First-principles data

[r²SCAN+rVV10] CaAcHg2 in Fm-3m: shear modulus = 20 GPa, Young's modulus = 53 GPa
[r²SCAN+U] Rb2CrO3 in No. 63: shear modulus = 16 GPa, Young's modulus = 43 GPa